CH₃ adsorbed on the Al(CH₃)-precovered (3.2 nm⁻²), Al/Ni-terminated NiAl(110) surface, surface cell area 0.94 nm² by rev-vdW-DF2 => q_ads (Bader) -0.64 e, work function change upon adsorption, ΔΦ -0.11 eV, highest harmonic vibrational frequency of the adsorbate 2998 1/cm